Simulation summary

Within optB88-vdW//rev-vdW-DF2, the decomposition of adsorbed Ta(CH3)2 to adsorbed Ta(CH2)(CH3) and adsorbed H on the nitrogen-terminated (10-11) face of ε-TaN (remark: this method puts whole depositions too far uphill) is found to have a reaction energy (each species adsorbed separately) of -0.67 eV.
The reaction Al-N + HCl → Al-Cl + H-N of one molecule with one Al-N bond in amorphous phase of Al3O3N (at a representative 1.97 Å Al–N bond, with the attacked Al coordinated by 3 O and 2 N, and the leaving N by 4 Al at 88°, 98° and 124° to that bond) was studied in r2SCAN+rVV10 (remark: this method missed its lab check on reaction energies; a learned potential made the glass; other bonds change too; the search is unsure in glasses with a metal; the molecule falls apart with no barrier), where its reaction energy (from the free gas and the empty glass, negative if favourable) equals 1.99 eV.
Within RPBE//rev-vdW-DF2, cyclo[CH2CH2CH2CH2CH2CH2]* → cyclo[CH2CH2CH2CH2CH2CH]* + H* on Pt(111) (remark: not checked against measurements) is found to have a reaction energy (each species adsorbed separately) of 0.27 eV.
the elementary step CH3OH* → CH2OH* + H* on CH2CHCH2-covered Rh(211) with 2.8 preadsorbed CH2CHCH2 per nm² (slab area 1.07 × 10⁻¹⁴ cm² per cell) was studied in optB88-vdW//rev-vdW-DF2 (remark: not checked against measurements), where its reaction energy (each species adsorbed separately) equals 0.07 eV.
the reaction NH3* → NH2* + H* on Mo(110) precovered with 6.2 I per nm² (1.12 nm² cell) was studied in r2SCAN+rVV10//rev-vdW-DF2 (remark: not checked against measurements), where its reaction energy (each species adsorbed separately) equals -0.62 eV.
the surface step Al(CH3)ClI* → AlClI* + CH3* on aluminum/copper-terminated η2-CuAl(001), cell axes b < c < a was studied in RPBE//rev-vdW-DF2 (remark: this method puts whole depositions too far uphill), where its reaction energy (each species adsorbed separately) equals 0.31 eV.
Within rev-vdW-DF2, the elementary step cyclo[CCCH2CH2CCCHCH]* + O* -> cyclo[CCCH2CHCCCHCH]* + OH* on the Ir(100) surface (remark: not checked against measurements) is found to have a reaction energy (each species adsorbed separately) of -0.10 eV.
Within rev-vdW-DF2, the reaction Ni(CO)4* → Ni(CO)3* + CO* on Al-terminated NiAl(100) (remark: this method puts whole depositions too far uphill) is found to have a reaction energy (each species adsorbed separately) of -1.05 eV.
the reaction Ni(Me-amd)2* + O* → Ni(CH3NC(CH3)NCH2)(Me-amd)* + OH* on Ni(111) (Me-amd: N,N'-dimethylacetamidinate) was studied in rev-vdW-DF2 (remark: this method puts whole depositions too far uphill), where its reaction energy (each species adsorbed separately) equals 0.00 eV.
the reaction SiH3CH3* → CH3* + SiH3* on Ru/Si-terminated CsCl-type RuSi(110) precovered with 3.1 PF3 per nm² (slab area 0.97 × 10⁻¹⁴ cm² per cell) was studied in r2SCAN+rVV10//rev-vdW-DF2 (remark: not checked against measurements; it may split as it lands), where its reaction energy (each species adsorbed separately) equals 0.56 eV.
SiH4* → SiH3* + H* on Si-terminated TaSi2(10-12) with 11.8 Si/nm² preadsorbed (slab area 1.53 × 10⁻¹⁴ cm² per cell) was studied in optB88-vdW//rev-vdW-DF2 (remark: not checked against measurements), where its reaction energy (each species adsorbed separately) equals -1.07 eV.
the reaction Al(CH3CH(CH2)CH3)* → Al* + CH3CH(CH2)CH3* on Al-terminated D023-ZrAl3(110) was studied in r2SCAN+rVV10//rev-vdW-DF2 (remark: this method puts whole depositions too far uphill), where its reaction energy (each species adsorbed separately) equals 0.07 eV.
Within RPBE//r2SCAN+rVV10, the ligand transfer Cl* + Al(CH3)3 → CH3* + AlCl(CH3)2, which hands CH3 to a top Cu atom (originally bonded to 3 Cl) on (110)-oriented CuCl surface (periodic surface cell, 1.60 nm² in area) (remark: not checked against measurements; the product has a lower form; the whole slab distorted, so it may not be the real surface) is found to have a reaction energy (from the separated reactants to the separated products) of 0.15 eV.
Al(N(CH3)2)Cl* → Al(N(CH3)2)* + Cl* on Al-terminated Ni2Al3(10-11) was studied in optB88-vdW//rev-vdW-DF2 (remark: this method puts whole depositions too far uphill), where its reaction energy (each species adsorbed separately) equals 0.03 eV.
Within r2SCAN on r2SCAN+rVV10 geometries, the reaction Hf-O + HBr → Hf-Br + H-O of one molecule with one Hf-O bond in amorphous phase of Hf2Si2O5N2 (single representative site, d(Hf–O) = 2.27 Å, attacked Hf coordination: 5 O + 2 N, leaving O coordination: 3 Hf, ∠Hf–O–Hf = 101° and 106° to the breaking bond) (remark: the same calculation in r2SCAN+rVV10 missed its lab check on reaction energies; a learned potential made the glass; other bonds change too; the search is unsure in glasses with a metal; the molecule falls apart with no barrier; the attacked bond doesn't fully break) is found to have a reaction energy (from the free gas and the empty glass, negative if favourable) of 2.49 eV.
The etch step (*O)2SiF2 + HF(g) → (*O)SiF3 + *OH (HF breaking the Si-O back bond, with a neighbouring group of the surface as the proton's relay) on amorphous SiO2 with 4.1 OH per nm² (at a site where one Si atom starts bonded to F at 1.58, F at 1.58, O at 1.59, O at 1.61 Å, 1.45 nm² cell) was studied in RPBE//r2SCAN+rVV10 (remark: not checked against measurements; one patch of a glass that a learned potential made; one site of one small amorphous model; the surface is metastable, as it has a lower form), where its reaction energy (from the separated reactants to the product) equals -0.10 eV and its reaction energy (from the separated reactants to the product, at the best site found) equals -0.58 eV.
Within optB88-vdW//rev-vdW-DF2, the reaction cyclo[C(CH2CH3)(SiI)CHCHCHCH]* → cyclo[C(CH2CH3)(Si)CHCHCHCH]* + I* on Ni/Si-terminated NiSi(010) (axes b < a < c) (remark: not checked against measurements) is found to have a reaction energy (each species adsorbed separately) of -0.04 eV.
The etch step Cl2(g) → 2 Cl (each on 1 Ge) (Cl2 breaking its Cl-Cl bond) on bare Ge(111), with adatoms and rest atoms (2×2) (simulation box with 1.66 nm² in-plane area) was studied in HSE06-D3(BJ)//r2SCAN+rVV10 (remark: not checked against measurements), where its reaction energy (from the separated reactants to the product) equals -4.12 eV.
Within RPBE//rev-vdW-DF2, the reaction CH3C(O)CHC(CH2)O* → CH2C(O)CHC(CH2)O* + H* on Al/Ru-terminated RuAl(110) (remark: not checked against measurements) is found to have a reaction energy (each species adsorbed separately) of 0.04 eV.
The reaction Si-H + HCl → Si-Cl + H2 of one molecule with one Si-H bond in hydrogenated amorphous silicon (a-Si:H) containing 10% hydrogen (H12Si108 supercell) (typical-bond average, N = 3) was studied in PBE0-D3(BJ) on r2SCAN+rVV10 geometries (remark: the same calculation in r2SCAN+rVV10 missed its lab check on reaction energies; a learned potential made the glass; some cells of the glass have a lower form), where its reaction energy (from the free gas and the empty glass, with the by-product removed to the gas, negative if favourable) equals -0.35 eV.
Within rev-vdW-DF2, F atom transfer from adsorbed SiFI2 to the Si-terminated Mo5Si3(110) surface, leaving SiI2* (remark: not checked against measurements) is found to have a reaction energy (each species adsorbed separately) of 0.03 eV.
C–H bond cleavage in adsorbed cyclopentadienyl to give cyclo[CCHCHCHCH]* + H* on Si/Ti-terminated Ti5Si3(0001) was studied in optB88-vdW//rev-vdW-DF2 (remark: not checked against measurements; the program warned about an electronic state), where its reaction energy (each species adsorbed separately) equals -0.83 eV.
Within optB88-vdW//rev-vdW-DF2, HCHO* → CH2* + O* on θ-CuAl2(101) (Al/Cu-terminated) (remark: not checked against measurements) is found to have a reaction energy (each species adsorbed separately) of -1.40 eV.
Within optB88-vdW//rev-vdW-DF2, bond scission in adsorbed HfHNF yielding HfHF* + N* on the Hf/N termination of HfN(100) (remark: this method puts whole depositions too far uphill) is found to have a reaction energy (each species adsorbed separately) of 2.45 eV.